Computed values

1. orthorhombic InAl₂NP₂ [Imm2, no. 44], (001) biaxial strain, ε = +1.5%: PBE0-1/3 theoretical band gap 2.96 eV